Calculated properties

Task: estimate the PBEsol ΔSCF on r2SCAN+rVV10 geometries result for a surface Ta atom (bonded to 10 Ta, and to 2 F of the adsorbate; level with the adsorbate-free surface's top heavy atom) beside reacted WF6 (split into F4W (on Ta) and 2 × F (on Ta)) on bare (110)-oriented tantalum surface (coverage 0.81 per nm²) (remark: its lab check passed, but had no case like this; other products may be lower).
Answer: Ta 4f7/2 binding energy (referenced to the Fermi level, calibrated to one measured line) 22.39 eV and Ta 4f7/2 relative binding energy (substrate line set to zero) 0.82 eV